Calculated properties

Task: estimate the DFT (r2SCAN) result for SnPd₂Mg (Fm3̄m, No. 225).
Answer: bulk modulus 127 GPa, G 40 GPa and Young's modulus E 109 GPa